Computed values

Crystal, Space group, Case, Theory, Remark, Result, experiment
intermetallic Ta2RuCo2Ni3, Amm2, -, DFT-PBEsol, -, E_form -0.31 eV per atom, -
intermetallic Pd2In3, P-3m1, "substitutional Sn on the Pd site, 1/12 substitution", AM05, doubtful, density of states within about 0.4 eV of the Fermi energy 0.266 states/eV per atom, -
magnesium tin phosphide MgSnP, P4/nmm, "(100) surface plane, 17.5 Å thick film", v2-sregTM, -, workfunction 3.91 eV, -
intermetallic V8Sn, I4/mmm, -, HISS, -, computed VBM–CBM gap 0.00 eV, -
intermetallic Sr2Ag3Zn, Fmmm, "substitutional Hf on the Sr site (next to 8 Ag and 4 Zn), 1/12 substitution", DFT-PBEsol, -, density of states within about 0.4 eV of the Fermi energy 0.570 states/eV per atom, -
lutetium bismuth oxide LuBiO2, R-3m, -, vdW-DF-cx, -, E_form -2.54 eV per atom, -
intermetallic Co2Ag2Cu, C2/m, "(001) surface plane, 11.0 Å thick film", hybrid DFT (HSE06), -, net magnetization 0.79 Bohr magnetons per atom, -
Mg2SeTe, P3m1, "(11-20) surface plane, 8.8 Å thick film", DFT (r2SCAN), -, EA 3.03 eV, -
PbO2, Pnnm, "(010) surface, 12.5 Å film", DFT-PBEsol, -, surface energy σ 0.84 J m-2, -
lanthanum yttrium sulfide La3Y5S8, R-3m, "neutral La vacancy defect, supercell size: 32 atoms", r²SCAN+SOC, -, density of states within about 0.4 eV of the Fermi energy 0.417 states/eV per atom, -
Y2CoNi3Ge4, P-4m2, -, optPBE-vdW, -, computed VBM–CBM gap 0.00 eV, -
PdSiS2Se, C2/m, "substitutional Bi on the Se site, 1/6 substitution", hybrid DFT (HSE06), doubtful, computed largest Eg near the Fermi energy 0.924 eV, -
Ti6Al2N, Fm-3m, "neutral Al vacancy, 36-atom cell", DFT (r2SCAN), -, average outward relaxation of the first-neighbor shell around the defect 0.063 Å; maximum displacement of a host atom from its unrelaxed position 0.064 Å, -
Sn3Si7, Imm2, "neutral Sn vacancy (site 1 of 3), 30-atom cell, Sn-rich", DFT (r2SCAN), -, formation enthalpy 0.22 eV, -
titanium cobalt sulfide Ti3CoS6, R-3, "neutral Co-on-S antisite, supercell size: 30 atoms", DFT (r2SCAN), -, average outward relaxation of the first-neighbor shell around the defect -0.011 Å; maximum displacement of a host atom from its unrelaxed position 0.178 Å, -
cesium lithium zirconium selenide Cs2Li2ZrSe4, C222, "neutral Cs vacancy defect, supercell size: 36 atoms", hybrid DFT (HSE06), -, computed largest Eg near the Fermi energy 3.445 eV; computed occupied-unoccupied gap 0.000 eV, -
CoPd2PtNi8B4, Cm, -, SevenNet-l3i5 (machine-learned potential), -, vt (polycrystal) 2.564 km/s; Debye temperature from elastic wave velocities 396.3 K, -
platinum silicide Pt2Si3, P63/mmc, "substitutional Ni on the Pt site, 1/16 substitution", hybrid DFT (HSE06), -, density of states within about 0.4 eV of the Fermi energy 0.229 states/eV per atom, -
intermetallic TaMo6, R-3m, -, DFT (r2SCAN), -, cell volume per atom 16.0 A^3/atom, -
WMo9Ge4Si2, P1, "substitutional Al on the Si site (next to 10 Mo), 1/4 substitution", DFT-PBEsol, -, energy of substitution 0.61 eV, -
potassium gold oxide KAuO2, Cmcm, "(100) surface plane, 10.8 Å thick film", TASK, -, valence band maximum below the vacuum level 3.57 eV, -
intermetallic Hf3Ir2Au3, P-62m, -, DFT (r2SCAN), -, unit-cell parameter a 7.285 Å; lattice parameter c 3.177 Å, -
trigonal LiNbO3, -, "substitutional As on the Li site, 1/8 substitution", BEEF-vdW, -, computed largest Eg near the Fermi energy 2.255 eV; computed occupied-unoccupied gap 0.000 eV, "undoped LiNbO3 (R3c): optical gap = 3.8 eV (single crystal, onset of fundamental absorption, approximate)"
Sc2GeO5, I41/amd, -, mBJ, doubtful, hole eff. mass (directional harmonic avg.) 0.940 m_0, -
tin zirconium molybdenum sulfide SnZr2MoS8, C2/m, "neutral Zr self-interstitial, supercell size: 24 atoms", mBEEF, -, density of states within about 0.4 eV of the Fermi energy 0.404 states/eV per atom, -
intermetallic LaZnAl, C2/m, "(100) surface plane, 7.6 Å thick film", DFT (r2SCAN), -, surface energy σ 1.26 J m-2, -
SrCaRuCuO6, R3, -, optB88-vdW, doubtful: it includes the strain energy of another functional's geometry, formation energy referenced to the R3 phases of Ca2RuCuO6 and Sr2RuCuO6 9.449 meV atom⁻¹, -
cerium cobalt carbide CeCoC2, Cc, "(010) surface plane, 5.2 Å thick film", HISS, -, computed VBM–CBM gap 0.71 eV, -
SnGeSi6, P3m1, "neutral Ge-on-Sn antisite, 32-atom cell, μi = μi(pure element)", r²SCAN+rVV10, -, formation enthalpy -0.54 eV, -
intermetallic WNi8, I4/mmm, -, DFT-PBEsol, -, min. optical phonon freq. at Γ (imag. as negative) 152.1 cm^-1, -
tantalum molybdenum carbide Ta6MoC7, C2/m, "substitutional vanadium on the Ta site (site 1 of 3), 1/18 substitution", DFT-PBEsol, -, energy of substitution 0.49 eV, -
intermetallic CoNi2Cu5, Pm, "neutral O interstitial, 32-atom cell, μi = μi(pure element)", hybrid DFT (HSE06), doubtful: it includes the strain energy of another functional's geometry, formation enthalpy 0.87 eV, -